First-principles data

- CsTlIn2ICl3 (Cm): TASK electron effective mass m* 0.95 m₀